Computed values

formula	symmetry	functional	result
Dy3Fe2Si3	#63	DFT-r2SCAN	states at the Fermi level per eV per atom of its element (Dy 5d) 0.51; states at the Fermi level per eV per atom of its element (Fe 3d) 1.21; states at the Fermi level per eV per atom of its element (Si 3p) 0.15
PtAsS4	#12	r2SCAN+rVV10	shear modulus 21.5 GPa; Young's modulus 54.9 GPa; Poisson ratio 0.28; density 5.54 g/cm³; hydrostatic bulk modulus 31.0 GPa; universal anisotropy index 5.2